With r2SCAN meta-GGA, we obtain for a sulfur-on-iodine substitution (SI) in Ba4N2HI (R-3m) (substituted fraction x = 1/4) a total spin moment per cell of 1 Bohr magnetons and a largest local magnetic moment (spin contribution) of 0.204 Bohr magnetons.
With HSE06 hybrid DFT, we obtain for a neutral titanium antisite on the lead site (TiPb) (site 1 of 3) in Pb3Hf2TiO9 (P3m1) (30-site supercell) a total spin moment per cell of 2 Bohr magnetons and a largest local magnetic moment (spin contribution) of 1.468 Bohr magnetons.